Calculated properties

| Formula | Symmetry | Case | Theory | Remark | Result |
|---|---|---|---|---|---|
| Mo2Co2IrSi4 | Cm | - | BEEF-vdW | - | DOS near E<sub>F</sub> (about ±0.4 eV) 0.611 states/eV per atom |
| Ni9In2Sn | P4/mmm | Zn substituting for Ni (site 1 of 4), 1 in 36 | GGA-PBEsol | - | DOS near E<sub>F</sub> (about ±0.4 eV) 1.061 states/eV per atom; spin polarization near E<sub>F</sub> -14.39 %; total magnetic moment per cell 3.814 μB; maximum spin magnetic moment on a single atom 0.197 μB |
| Mg5Ag6Al | C2/m | Mn substituting for Mg (site 3 of 3), 1 in 10 | GGA-PBEsol | - | DOS near E<sub>F</sub> (about ±0.4 eV) 0.321 states/eV per atom; spin polarization near E<sub>F</sub> -17.29 %; total magnetic moment per cell 4.247 μB; maximum spin magnetic moment on a single atom 4.033 μB |
| HfZrTi<sub>4</sub>N<sub>6</sub> | P3m1 | point defect Vac<sub>Zr</sub><sup>×</sup>, 48-atom cell | HSE12s | - | DOS near E<sub>F</sub> (about ±0.4 eV) 0.306 states/eV per atom |
| BaPt<sub>2</sub>Ga<sub>2</sub> | P4/nmm | - | HSE | - | DOS near E<sub>F</sub> (about ±0.4 eV) 0.434 states/eV per atom |
| Y<sub>2</sub>Ge | P31m | point defect Vac<sub>Ge</sub><sup>×</sup> (site 1 of 2), 27-atom cell | GGA-PBEsol | - | DOS near E<sub>F</sub> (about ±0.4 eV) 1.287 states/eV per atom |
| HfGaS | P4/nmm | point defect S<sub>Ga</sub><sup>×</sup>, 48-atom cell | N12 | doubtful | DOS near E<sub>F</sub> (about ±0.4 eV) 0.282 states/eV per atom |
| TiCu3Zn4 | P4/mmm | Mn substituting for Cu (site 2 of 3), 1 in 12 | r²SCAN | - | DOS near E<sub>F</sub> (about ±0.4 eV) 0.420 states/eV per atom |